DFT results

r2SCAN run on cubic RbK2P in Fm-3m, No. 225 (remark: without LO-TO splitting) finished: highest phonon wavenumber at q = 0 (without LO–TO splitting) = 139 1/cm
PET-OMat-S (machine-learned potential) run on tetragonal Sc4Mo4Sn3Ge in I4mm, No. 107 (remark: without LO-TO splitting) finished: highest phonon wavenumber at q = 0 (without LO–TO splitting) = 258 1/cm
MACE-MPA-0 (machine-learned potential) run on tetragonal CdZn2STe2 in I-4m2, No. 119, +3% strain along the [001] axis, no transverse cell relaxation (remark: without LO-TO splitting) finished: highest phonon wavenumber at q = 0 (without LO–TO splitting) = 230 1/cm
vdW-DF-cx run on orthorhombic trifluorosilane in Cmc21, No. 36, at p = 6 GPa (remark: without LO-TO splitting) finished: highest phonon wavenumber at q = 0 (without LO–TO splitting) = 2365 1/cm
PBEsol run on Y3CuSnS7 in P63, +2% biaxial strain in the (0001) plane (remark: without LO-TO splitting) finished: highest phonon wavenumber at q = 0 (without LO–TO splitting) = 401 1/cm
r2SCAN run on trigonal In4P2AsSb in P3m1, No. 156, (0001) plane strained biaxially by -2% (remark: without LO-TO splitting) finished: highest phonon wavenumber at q = 0 (without LO–TO splitting) = 326 1/cm
r2SCAN run on Be2SSe in P-4m2 (remark: without LO-TO splitting) finished: highest phonon wavenumber at q = 0 (without LO–TO splitting) = 632 1/cm
r2SCAN run on tetragonal iron disilicide (remark: without LO-TO splitting) finished: highest phonon wavenumber at q = 0 (without LO–TO splitting) = 559 1/cm
r2SCAN run on rhombohedral GdAuF6 in R-3, No. 148 (remark: doubtful: it relaxed to a cell whose proportions differ from the given one's by over 8%; without LO-TO splitting) finished: highest phonon wavenumber at q = 0 (without LO–TO splitting) = 540 1/cm
PBEsol run on cubic AgAlC4N4 in P-43m, No. 215 (remark: without LO-TO splitting) finished: highest phonon wavenumber at q = 0 (without LO–TO splitting) = 2228 1/cm
rVV10 run on trigonal TiZrSSe3 in P3m1, No. 156, in the unit cell of TiPtSSe3 (remark: without LO-TO splitting) finished: highest phonon wavenumber at q = 0 (without LO–TO splitting) = 324 1/cm
PET-OMat-S (machine-learned potential) run on paramontroseite VO2 in Pnma (remark: doubtful: it relaxed to a cell whose proportions differ from the given one's by over 8%; without LO-TO splitting) finished: highest phonon wavenumber at q = 0 (without LO–TO splitting) = 787 1/cm [lab value: VO2 (low-temperature phase, P21/c): highest zone-centre phonon 710 cm⁻¹ (infrared-active, E perpendicular to a_m, infrared spectroscopy)]